Computed values

Calculations on Mg4Zn3O7 [I4/mmm, No. 139] with r²SCAN yield a lightest principal electron mass of 0.29 m_0, a largest principal value of the conduction-band effective mass tensor of 0.33 m_0, an energy separation to the next conduction band at the CBM of 1.52 eV, a minimum CB to CB+1 separation ΔE_min around the CBM of 1.14 eV, an energy separation between the CBM and the opposite-spin conduction band edge of 0.00 eV and a minimum eigenvalue of the hole effective-mass tensor of 0.72 m_0.